{"compound": "amorphous mixed oxide of indium, gallium and zinc in the atomic proportions 2:1:2", "system": "O atom (bonded to 1 In, 1 Ga and 1 Zn; 3.59 Å from the defect) at interstitial H (charge +1; as a hydroxyl; nearest metals In at 2.6 Å, In at 2.7 Å, Ga at 2.7 Å, In at 2.8 Å and In at 3.0 Å)", "method": "r²SCAN", "remark": "not checked against measurements; a learned potential made the glass; without the cell's charged background, about 0.2 eV higher per unit of positive charge; with the core hole its sign may differ", "initial-state O 1s core-level binding energy shift relative to the O average in the defect-free film [eV]": -0.14, "initial-state chemical shift of the O 1s XPS binding energy from the same atom's defect-free value [eV]": 0.13}
{"compound": "diamond cubic Si", "space_group": "Fd-3m", "system": "C on Si's site next to interstitial Na, net spin 0 μB at charge +1 and 1 μB at charge 0", "method": "HISS", "remark": "one charge is never the lowest (negative U); the pair isn't bound at some charges; from an extrapolated curve; such values missed their lab check", "Franck–Condon relaxation energy in charge state 0 after a vertical transition from charge state +1 [eV]": 0.64}
{"compound": "amorphous gallium-zinc oxide (1:2 Ga:Zn)", "system": "Zn atom (bonded to 4 O; to 5 O without the defect; 2.87 Å from the defect) at interstitial H (charge -1; as H on metal; nearest metals Zn at 1.6 Å, Zn at 1.7 Å, Zn at 2.9 Å, Zn at 3.1 Å and Ga at 3.2 Å)", "method": "LAK on r2SCAN geometries", "remark": "such values missed their lab check; a learned potential made the glass; usually not the lowest form at this charge", "⁶⁷Zn quadrupole coupling constant (C_Q) [MHz]": 9.8}
{"compound": "Ruddlesden-Popper Sr4Ti3O10 with 1 Ca for Sr in 2 formula units", "system": "stress-free, space group P1", "method": "HSE06 on r2SCAN+rVV10 geometries", "remark": "not checked against measurements", "theoretical E_gap [eV]": 3.43}